Simulation summary

SnTeS₄ (space group P1̄, no. 2), +1% biaxial strain in the (100) plane, other dimensions held; HSE06+D3(BJ); calculated smallest direct gap 1.585 eV
barium aluminum titanium oxide BaAl₂TiO₆ (space group P4/mmm, no. 123); PBEsol; calculated band gap 0.42 eV
Mg-Zn-Al compound Mg₂ZnAl (space group P6₃/mmc, no. 194); r2SCAN; volume 18.9 Å³ per atom
Co-In compound Co₂In (space group C2/m, no. 12); PBEsol+SOC; net magnetic moment 0.93 μB per atom
V-Mo-Ru compound V₄Mo₃Ru₂ (space group P3̄m1, no. 164), at 2 GPa; SOGGA; density of states within about 0.2 eV of the Fermi level 0.688 states/eV per atom
Ag-Cu-Ru compound AgCu₂Ru₅ (space group Cm, no. 8); PBEsol; density of states within about 0.2 eV of the Fermi level 0.936 states/eV per atom
Y-Au-Zn-Hg compound Y₂Au₂ZnHg₂ (space group P1̄, no. 2); HSE06; calculated band gap 0.00 eV
barium germanide BaGe₂ (space group P3̄m1, no. 164), on the lattice of BaSi2; r2SCAN; mean distance to the nearest neighbour 2.754 Å; mean distance from the Ge site to its 3 nearest neighbours 2.516 Å
hafnium titanium germanide HfTiGe (space group P4/nmm, no. 129), +1% biaxial strain in the (110) plane; r2SCAN; strain normal to the (110) plane -0.577 %
U-Ni-Al compound U₂Ni₃Al (space group P6₃/mmc, no. 194); HSE06; density of states within about 0.4 eV of the Fermi level 0.598 states/eV per atom; spin polarisation near the Fermi level 17.82 %; largest spin moment on one atom 1.537 μB
magnesium gold cobalt carbide MgAu₂CoC (space group P4/mmm, no. 123); SevenNet-l3i5 (machine-learned potential); lowest optical phonon at the zone centre (negative if imaginary) 16.95 cm⁻¹
Zr-Ru-Mn-Al compound ZrRuMnAl (space group F4̄3m, no. 216), -0.8% uniaxial strain along [001]; LDA; density of states within about 0.2 eV of the Fermi level 1.086 states/eV per atom; mean Fermi velocity 1.888 10⁵ m/s; spin polarisation near the Fermi level -82.38 %; largest spin moment on one atom 1.694 μB; energy relative to the unstrained cell 0.594 meV/atom; uniaxial stress, positive in tension -1.599 GPa
palladium nickel silicide PdNi₂Si₆ (space group I4/mmm, no. 139); WC; density of states within about 0.2 eV of the Fermi level 0.322 states/eV per atom
Ti2Cu2WRu3 (space group P4mm); SevenNet-0 (machine-learned potential); formation energy -0.17 eV per atom
La3Fe2Ge4 (space group C2/m), +1.2% shear strain between [100] and [010]; MACE-MPA-0 (machine-learned potential); energy relative to the unstrained cell 0.459 meV/atom; shear stress 0.558 GPa
Ba4NiAu (space group C2/m); PBEsol; density of states within about 0.2 eV of the Fermi level 0.728 states/eV per atom; shear modulus (Hill average) 6.33 GPa; Young's modulus (Hill average) 16.39 GPa; Poisson's ratio (Hill average) 0.294; longitudinal speed of sound in a polycrystal 2.057 km/s; transverse speed of sound in a polycrystal 1.112 km/s